According to r2SCAN0, Li2ZrF6 (space group P-31m) (remark: the highest polar mode's) has a frequency of the q = 0 transverse optical mode of 505 cm⁻¹.

According to BEEF-vdW, gray tin (tin) has a frequency of the q = 0 transverse optical mode of 168 cm⁻¹ and a νLO(Γ) of 168 cm⁻¹. Measurements on Sn (Fd-3m) find a zone-centre TO phonon of 197 cm⁻¹ (α, 300 K) and a zone-centre LO phonon of 6 THz (α (diamond type)).

At the MS2 level, β-lead difluoride shows a frequency of the q = 0 transverse optical mode of 105 cm⁻¹. As measured, it has a zone-centre TO phonon of 102 cm⁻¹ (fluorite, infrared-active F1u mode).

According to r2SCANh, gallium antimonide-I has a frequency of the q = 0 transverse optical mode of 227 cm⁻¹. When it is measured, the zone-centre TO phonon is 234 cm⁻¹ (infrared).

At the AM05 level, diamond-cubic germanium shows a frequency of the q = 0 transverse optical mode of 286 cm⁻¹ and a νLO(Γ) of 286 cm⁻¹. Experimentally, it has a zone-centre TO phonon of 301 cm⁻¹ (300 K) and a zone-centre LO phonon of 9 THz (cubic).

According to HSE06, KLuW2O8 (space group C2/c) (remark: the highest polar mode's) has a frequency of the q = 0 transverse optical mode of 951 cm⁻¹.

At the HSE06+D3 level, titanium trisulfide (space group #11) (remark: the highest polar mode's) shows a frequency of the q = 0 transverse optical mode of 583 cm⁻¹.

According to RPBE, Cs2SnI6 (space group Fm-3m) (remark: the highest polar mode's) has a frequency of the q = 0 transverse optical mode of 143 cm⁻¹.

According to BLYP, cubic boron arsenide (space group #216) has a frequency of the q = 0 transverse optical mode of 653 cm⁻¹. In experiments on it, the zone-centre TO phonon is 704 cm⁻¹ (zincblende, 11B-dominated mode in natural-isotope BAs, no LO-TO splitting observed, Raman spectroscopy).

According to PBEsol, orthorhombic aluminum tungstate (remark: the highest polar mode's) has a frequency of the q = 0 transverse optical mode of 1038 cm⁻¹.

At the HSE06+D3 level, wolframite-type magnesium tungsten oxide (space group #13) (remark: the highest polar mode's) shows a frequency of the q = 0 transverse optical mode of 909 cm⁻¹.

At the PBE0 level, rock salt lanthanum monosulfide (space group #225) shows a frequency of the q = 0 transverse optical mode of 265 cm⁻¹.

At the B3LYP level, antimony selenoiodide (space group #62) (remark: it relaxed far from the starting structure; the highest polar mode's) shows a frequency of the q = 0 transverse optical mode of 228 cm⁻¹.

According to r2SCANh, portlandite hydrated lime (remark: the highest polar mode's) has a frequency of the q = 0 transverse optical mode of 3855 cm⁻¹.

At the r2SCAN+rVV10 level, lithium metagermanate (space group #36) (remark: the highest polar mode's) shows a frequency of the q = 0 transverse optical mode of 813 cm⁻¹.

At the PET-OMAD, harmonic, on a structure that the potential relaxed and DFT didn't level, ZB indium(III) phosphide shows a frequency of the q = 0 transverse optical mode of 295 cm⁻¹. Measurements on it find a zone-centre TO phonon of 37.1 meV, or 299 cm⁻¹ (Raman scattering).